1. Mn2MoSi (space group Fm-3m, no. 225): LDA elastic constant C44 128.2 GPa, Poisson's ratio (Hill average) 0.311, longitudinal speed of sound in a polycrystal 7.502 km/s, transverse speed of sound in a polycrystal 3.927 km/s, elastic Debye temperature 579.4 K